Benchmark for Lu3Fe5O12 (Ia-3d)

Net moment: calculated: r²SCAN+U 0.25 μB/atom | experiment: 0.254 μB (saturation moment per atom, garnet); 0.253 μB (saturation moment per atom, garnet, saturation moment at 0 K); 0.25 μB (saturation moment per atom, garnet)
Density: calculated: r²SCAN+U 7.15 g/cm³ | experiment: 7.14 g/cm³ (garnet, X-ray density); 7.128 g/cm³ (garnet); 7.15 g/cm³ (garnet, X-ray density)